At the MACE-MPA-0 (machine-learned potential) level, EuVNiAs2 in I-4m2 (remark: doubtful: it relaxed to a cell whose proportions differ from the given one's by over 8%) shows an E_f of -0.71 eV per atom.

According to DFT (LDA), MgHg2Zn2Te5 in R3m has an E_f of -0.29 eV per atom.

According to DFT-r2SCAN, Sc2MnRu3Si4 in C222 has an E_f of -0.78 eV per atom.

At the DFT-PBEsol level, xenotime-type gadolinium arsenate shows an E_f of -2.42 eV per atom.